DFT results

1. Rb2HgSe in Fm-3m, no. 225: DFT (PBEsol) calculated smallest direct gap 2.013 eV
2. Sc6O in P-31m, at 0.5 GPa: HSE06 hybrid DFT calculated bandgap 0.00 eV
3. TiRu2 in Fd-3m: HSE06 hybrid DFT cell volume per atom 14.8 Å³/atom
4. Cu4Zn2SiGeS8 in Pm, no. 6: r2SCAN+rVV10 harmonic average of the effective mass of holes over crystal directions 0.647 m0
5. Zr2AlN in R-3m: r2SCAN+rVV10 E_f -1.19 eV atom⁻¹
6. LaCo2Ga2B in P4/mmm, no. 123, +2.25% shear strain between [100] and [001]: r2SCAN meta-GGA DOS near EF (about ±0.2 eV) 0.406 states/eV per atom, spin polarization near the Fermi level 41.32 %, largest atomic spin magnetic moment 0.917 μ_B, total energy per atom referenced to zero strain 2.117 meV atom⁻¹, shear stress σs 1.992 GPa
7. InGa2N3 in P3m1, +2.4% biaxial strain in the (0001) plane: GFN1-xTB (tight binding) total energy per atom referenced to zero strain 8.703 meV atom⁻¹, average of the two in-plane principal stresses (tension taken as positive) 3.905 GPa
8. InGaAs2 in Cm, no. 8, +1.5% biaxial strain in the (001) plane: HISS calculated smallest direct gap 0.987 eV, total energy per atom referenced to zero strain 4.483 meV atom⁻¹, average of the two in-plane principal stresses (tension taken as positive) 1.876 GPa [observed: unstrained Ga0.5In0.5As (alloy, F-43m): band gap 0.75 eV]
9. PtCuAl2 in Fm-3m, no. 225: r2SCAN meta-GGA (remark: without LO-TO splitting) highest phonon wavenumber at q = 0 (without LO–TO splitting) 298 cm⁻¹
10. Zr2ZnAl in I4/mmm: r2SCAN meta-GGA ρλ product along [001] 27.98 10⁻¹⁶ Ω m²
11. CaMgBiCl in R-3m, no. 166: PET-MAD-S 1.6+D3(BJ) (machine-learned potential) (remark: without LO-TO splitting) highest phonon wavenumber at q = 0 (without LO–TO splitting) 252 cm⁻¹
12. ZrMoN in P4/nmm, no. 129, -1% uniaxial strain along [110]: r2SCAN meta-GGA average Poisson strain 0.238 %